Q: What does r²SCAN ΔSCF on r²SCAN+rVV10 geometries give for a surface O atom (bonded to Si, and to Hf of the adsorbate; 0.4 Å below the adsorbate-free surface's top heavy atom) beside the adsorbed product of the step Hf-O-H* + SiMe3(NMe2) → Hf-O-SiMe3* + HNMe2 (earlier: HfCl4 binds at O-H and loses Cl as HCl, then H2O replaces the grafted group's Cl with OH, releasing HCl (three times)) on α-cristobalite SiO2(101) with 4.9 single silanols per nm² (coverage 0.61 per nm²) (remark: its lab check passed, but had no case like this; the product may have lower forms)?
A: The core-level O 1s binding energy (from the vacuum level of the adsorbate-free surface, calibrated to one measured line) is 537.11 eV, the core-level O 1s binding-energy shift (relative to the substrate's own line) is -0.86 eV, the initial-state part of the O 1s shift (relative to the substrate's own line) is -0.30 eV and the final-state (screening) part of the O 1s shift (relative to the substrate's own line) is -0.56 eV.

Task: estimate the r²SCAN ΔSCF on r²SCAN+rVV10 geometries result for a surface O atom (bonded to H and 2 Al, and to Zr of the adsorbate; donating 2 H bonds to O; level with the adsorbate-free surface's top heavy atom; one of 3 alike) beside intact adsorbed ZrF4 on α-Al<sub>2</sub>O<sub>3</sub> (0001) (hydroxylated, bridging OH: 15.3 nm⁻²) (at a coverage of 0.73/nm²) (remark: its lab check passed, but had no case like this).
Answer: core-level O 1s binding energy (from the vacuum level of the adsorbate-free surface, calibrated to one measured line) 535.95 eV, core-level O 1s binding-energy shift (relative to the substrate's own line) 1.71 eV, initial-state part of the O 1s shift (relative to the substrate's own line) 1.11 eV and final-state (screening) part of the O 1s shift (relative to the substrate's own line) 0.60 eV

Task: estimate the r²SCAN ΔSCF on r²SCAN+rVV10 geometries result for a surface O atom (bonded to H and 2 Hf; 0.2 Å above the adsorbate-free surface's top heavy atom) beside reacted H2O (split into OH (on Hf) and H (on O)) on HfO<sub>2</sub>(001) (monoclinic, clean surface) (at a coverage of 0.95/nm²) (remark: its lab check passed, but had no case like this; the surface is metastable, as it has a lower form; other products may be lower).
Answer: core-level O 1s binding energy (from the vacuum level of the adsorbate-free surface, calibrated to one measured line) 537.75 eV, core-level O 1s binding-energy shift (relative to the substrate's own line) 1.70 eV, initial-state part of the O 1s shift (relative to the substrate's own line) 0.51 eV and final-state (screening) part of the O 1s shift (relative to the substrate's own line) 1.19 eV